First-principles data

* BaBi2S6 (P-31m): DFT-PBEsol average volume per atom 29.2 Å3/atom
* ordered AlAs0.375Sb0.625 (R3m), R3m order with 38% unlike pairs: DFT-r2SCAN formation energy -0.35 eV per atom